{"compound": "ReSc2", "space_group": "P-3m1, No. 164", "method": "r2SCAN", "remark": "the magnetic order is undecided", "maximum local moment m_max [μ_B]": 0.32, "magnetisation μ0M [T]": 0.00, "magnitude of the spin polarisation P at the Fermi energy [%]": 0.00, "energy gain of the FM state over the most stable alternative spin configuration [meV per magnetic atom]": -2}
{"compound": "Sn4C", "space_group": "P2_1/m, No. 11", "method": "r2SCAN", "ρ [g/cm³]": 5.27, "formation energy ΔEcp relative to the most competing phases [meV atom⁻¹]": 64, "atomization energy per atom [eV per atom]": 4.07, "DOS at the Fermi level [per eV per atom]": 0.09}
{"compound": "Ni3Mn3N2", "space_group": "C2, No. 5", "method": "r2SCAN", "heat of formation [eV per atom]": -0.15}
{"compound": "WZnN2", "space_group": "R3m, No. 160", "method": "r2SCAN", "ρ [g/cm³]": 10.97, "formation energy ΔEcp relative to the most competing phases [meV atom⁻¹]": 18, "atomization energy per atom [eV per atom]": 5.18}
{"compound": "Fe7Bi5O18", "space_group": "C2, No. 5", "method": "r2SCAN", "magnetisation with non-collinear order allowed [T]": 0.09, "ΔE = E(FM) − E(lowest order, noncollinear included) [meV per magnetic atom]": 272}
{"compound": "Ni3Si2O5(OH)4", "space_group": "P31m", "method": "r2SCAN+U", "computed smallest direct gap [eV]": 3.42}
{"compound": "Zn2OTe", "space_group": "P4_12_12, No. 92", "method": "r2SCAN+rVV10", "mean atomic volume [Å^3/atom]": 18.9}
{"compound": "Ni2O3", "space_group": "R-3c, No. 167", "method": "r2SCAN+U", "heat of formation [eV per atom]": -0.94, "observed": "Ni2O3 (phase not stated): formation enthalpy -489.5 kJ/mol"}
{"compound": "Sr3Sn", "space_group": "P63/m", "method": "r2SCAN", "mean atomic volume [Å^3/atom]": 40.0}
{"compound": "GaCoSb2", "space_group": "Cm, No. 8", "method": "r2SCAN+rVV10", "heat of formation [eV per atom]": -0.01}
{"compound": "W26S53", "space_group": "Pm, No. 6", "method": "HSE06", "computed smallest direct gap [eV]": 1.72}
{"compound": "RuNpMgO6", "space_group": "P-31c, No. 163", "method": "r2SCAN", "heat of formation [eV per atom]": -2.35}
{"compound": "CoF4", "space_group": "P2_1/c, No. 14", "method": "r2SCAN+U", "heat of formation [eV per atom]": -1.69}
{"compound": "Ti2Mn3Ge", "space_group": "P63/mmc", "system": "double counting: fixed, bands: pbesol, kelvin: 600", "method": "PBEsol+DMFT at 600 K with a fixed double counting, paramagnetic", "energy gap from paramagnetic DMFT [eV]": 0.0, "correlation-induced mass enhancement calculated with DMFT": 2.17, "Sommerfeld coefficient γ per formula unit from DMFT [mJ/(mol K²)]": 34.7, "largest long-lived local moment along one axis in paramagnetic DMFT [μ_B]": 1.08, "largest equal-time local moment along one axis in DMFT [μ_B]": 2.31}
{"compound": "LaFe2Si2", "space_group": "I4/mmm", "system": "(103) surface, no spin", "method": "PBEsol", "E_vac − EF [eV]": 3.86}
{"compound": "Ta2HfMgN4", "space_group": "Pmma, No. 51", "method": "r2SCAN", "mean atomic volume [Å^3/atom]": 10.6}
{"compound": "MoFeCsO5", "space_group": "P2_1, No. 4", "system": "(001) facet", "method": "r2SCAN", "valence band maximum below the vacuum level [eV]": 5.76}
{"compound": "CoGa2", "space_group": "Fm-3m", "method": "LDA", "total magnetic moment per atom [μB per atom]": 0.00}
{"compound": "Ru6Si", "space_group": "P2_1/m, No. 11", "method": "r2SCAN", "computed band gap [eV]": 0.00}
{"compound": "GeNbO4", "space_group": "P1, No. 1", "method": "r2SCAN", "mean atomic volume [Å^3/atom]": 14.4}
{"compound": "Mg3SbN", "space_group": "Pm-3m", "system": "(110) surface", "method": "r2SCAN", "surface formation energy [J/m²]": 1.08}
{"compound": "V13Ti11O54", "space_group": "P-1, No. 2", "method": "r2SCAN+U", "mean atomic volume [Å^3/atom]": 18.4}
{"compound": "Ge3Se4", "space_group": "C2/m, No. 12", "method": "r2SCAN+rVV10", "ρ [g/cm³]": 4.74, "formation energy ΔEcp relative to the most competing phases [meV atom⁻¹]": 7, "atomization energy per atom [eV per atom]": 3.54}
{"compound": "Zn2InCrS5", "space_group": "Cm", "method": "r2SCAN+rVV10", "ρ [g/cm³]": 4.28, "formation energy ΔEcp relative to the most competing phases [meV atom⁻¹]": 49, "atomization energy per atom [eV per atom]": 3.71}